Calculated properties

At the r2SCAN+rVV10 level, AgBiSe2 [Fdd2] shows a mean Ag Bader volume of 20.5 Å³, a mean Bi Bader volume of 23.5 Å³ and a mean Se Bader volume of 27.7 Å³. According to r2SCAN, CaMgAg4 [C2/m] has a mean Ca Bader volume of 13.5 Å³, a mean Mg Bader volume of 6.6 Å³ and a mean Ag Bader volume of 24.9 Å³. At the r2SCAN level, sodalite-type Al$_{6}$Cd$_{4}$O$_{12}$Te shows a mean Cd Bader volume of 19.1 Å³, a mean Al Bader volume of 3.5 Å³, a mean O Bader volume of 18.1 Å³ and a mean Te Bader volume of 47.1 Å³. According to r2SCAN, SrInSi [P63/mmc] has a mean Sr Bader volume of 20.8 Å³, a mean In Bader volume of 29.7 Å³ and a mean Si Bader volume of 32.3 Å³. At the r2SCAN level, monoclinic LiSbB$_{2}$O$_{6}$ [P2$_{1}$/c, No. 14] shows a mean Li Bader volume of 3.3 Å³, a mean Sb Bader volume of 8.6 Å³, a mean B Bader volume of 1.4 Å³ and a mean O Bader volume of 13.9 Å³. At the r2SCAN level, hexagonal BiMnMg$_{14}$ [P-6m2, No. 187] shows a mean Mg Bader volume of 14.6 Å³, a mean Mn Bader volume of 56.1 Å³ and a mean Bi Bader volume of 51.7 Å³. According to r2SCAN, triclinic AlGa$_{2}$Zn$_{6}$ [P-1, No. 2] has a mean Zn Bader volume of 14.8 Å³, a mean Ga Bader volume of 17.7 Å³ and a mean Al Bader volume of 13.1 Å³. According to r2SCAN+rVV10, monoclinic ScYLaTe$_{3}$ [P2$_{1}$/m, No. 11] has a mean La Bader volume of 24.5 Å³, a mean Y Bader volume of 17.4 Å³, a mean Sc Bader volume of 16.2 Å³ and a mean Te Bader volume of 41.7 Å³. At the r2SCAN level, cubic Ni$_{5}$Sc [F-43m, No. 216] shows a mean Sc Bader volume of 9.8 Å³ and a mean Ni Bader volume of 12.6 Å³. At the r2SCAN level, rhombohedral Al$_{7}$GaO$_{12}$ [R-3, No. 148] shows a mean Ga Bader volume of 6.8 Å³, a mean Al Bader volume of 3.2 Å³ and a mean O Bader volume of 12.0 Å³. According to r2SCAN+U+rVV10, tetragonal MnKCs$_{2}$Cl$_{6}$ [I4/mmm, No. 139] has a mean Cs Bader volume of 39.2 Å³, a mean K Bader volume of 18.7 Å³, a mean Mn Bader volume of 9.3 Å³ and a mean Cl Bader volume of 32.4 Å³. According to r2SCAN, tetragonal PtPd$_{3}$Ca$_{2}$Si$_{4}$ [P-4m2, No. 115] has a mean Ca Bader volume of 13.1 Å³, a mean Pd Bader volume of 21.3 Å³, a mean Pt Bader volume of 23.8 Å³ and a mean Si Bader volume of 15.1 Å³. At the r2SCAN level, tetragonal GaRuMg [I4mm, No. 107] shows a mean Mg Bader volume of 5.6 Å³, a mean Ru Bader volume of 23.7 Å³ and a mean Ga Bader volume of 16.7 Å³. At the r2SCAN level, TiV5C3 [C2/m] shows a mean Ti Bader volume of 9.8 Å³, a mean V Bader volume of 11.3 Å³ and a mean C Bader volume of 12.0 Å³. At the r2SCAN level, tetragonal PtLa$_{4}$ [I4/m, No. 87] shows a mean La Bader volume of 33.1 Å³ and a mean Pt Bader volume of 34.0 Å³. At the r2SCAN+rVV10 level, NaY(IO3)4 [#9] shows a mean Na Bader volume of 8.5 Å³, a mean Y Bader volume of 12.2 Å³, a mean I Bader volume of 16.1 Å³ and a mean O Bader volume of 15.1 Å³. According to r2SCAN, tetragonal GaNi$_{15}$Ge$_{4}$ [P4/mmm, No. 123] has a mean Ni Bader volume of 10.7 Å³, a mean Ga Bader volume of 10.9 Å³ and a mean Ge Bader volume of 12.3 Å³. At the r2SCAN level, monoclinic TiNa$_{2}$Te$_{3}$O$_{12}$ [C2/m, No. 12] shows a mean Na Bader volume of 9.6 Å³, a mean Ti Bader volume of 6.7 Å³, a mean Te Bader volume of 8.4 Å³ and a mean O Bader volume of 15.0 Å³. According to r2SCAN, rhombohedral InCu$_{2}$Ba [R-3m, No. 166] has a mean Ba Bader volume of 31.5 Å³, a mean Cu Bader volume of 20.2 Å³ and a mean In Bader volume of 28.7 Å³. At the r2SCAN+U+rVV10 level, monoclinic CrBiKCl$_{6}$ [C2/c, No. 15] shows a mean K Bader volume of 21.7 Å³, a mean Bi Bader volume of 20.6 Å³, a mean Cr Bader volume of 11.7 Å³ and a mean Cl Bader volume of 34.1 Å³. At the r2SCAN level, tetragonal Pd$_{5}$ULi$_{2}$ [I4/mmm, No. 139] shows a mean Li Bader volume of 3.0 Å³, a mean U Bader volume of 17.9 Å³ and a mean Pd Bader volume of 19.7 Å³. According to r2SCAN, orthorhombic BiAgSF$_{2}$ [Cmcm, No. 63] has a mean Ag Bader volume of 27.8 Å³, a mean Bi Bader volume of 18.8 Å³, a mean S Bader volume of 23.8 Å³ and a mean F Bader volume of 14.0 Å³. At the r2SCAN level, orthorhombic LaCa$_{6}$Sr$_{5}$ [Immm, No. 71] shows a mean Sr Bader volume of 35.5 Å³, a mean Ca Bader volume of 50.2 Å³ and a mean La Bader volume of 97.4 Å³. At the r2SCAN level, orthorhombic PdRu$_{5}$Sc$_{6}$ [Immm, No. 71] shows a mean Sc Bader volume of 10.1 Å³, a mean Ru Bader volume of 22.9 Å³ and a mean Pd Bader volume of 22.5 Å³. At the r2SCAN level, tetragonal AgFe$_{4}$Hf$_{5}$ [P4/mmm, No. 123] shows a mean Hf Bader volume of 14.5 Å³, a mean Fe Bader volume of 17.3 Å³ and a mean Ag Bader volume of 22.4 Å³. According to r2SCAN+rVV10, orthorhombic ZrSe$_{3}$ [Cmcm, No. 63] has a mean Zr Bader volume of 13.2 Å³ and a mean Se Bader volume of 28.2 Å³. At the r2SCAN level, monoclinic OsSc$_{4}$Cl$_{4}$ [C2/c, No. 15] shows a mean Sc Bader volume of 11.8 Å³, a mean Os Bader volume of 34.6 Å³ and a mean Cl Bader volume of 27.7 Å³. At the r2SCAN+rVV10 level, monoclinic Pa$_{3}$RbS$_{6}$ [P2$_{1}$/m, No. 11] shows a mean Rb Bader volume of 26.4 Å³, a mean Pa Bader volume of 20.4 Å³ and a mean S Bader volume of 28.4 Å³. According to r2SCAN, monoclinic Au$_{3}$PtSr$_{3}$ [C2/m, No. 12] has a mean Sr Bader volume of 20.1 Å³, a mean Pt Bader volume of 29.8 Å³ and a mean Au Bader volume of 34.2 Å³. At the r2SCAN level, CoCu3Be4 [P4/mmm] shows a mean Co Bader volume of 17.1 Å³, a mean Cu Bader volume of 15.8 Å³ and a mean Be Bader volume of 2.4 Å³. According to r2SCAN, tetragonal Zn$_{2}$Au$_{2}$Ca [P4/nmm, No. 129] has a mean Ca Bader volume of 14.6 Å³, a mean Au Bader volume of 27.1 Å³ and a mean Zn Bader volume of 15.6 Å³. At the r2SCAN level, tetragonal In$_{2}$PdY [I4mm, No. 107] shows a mean Y Bader volume of 16.4 Å³, a mean Pd Bader volume of 23.2 Å³ and a mean In Bader volume of 23.7 Å³.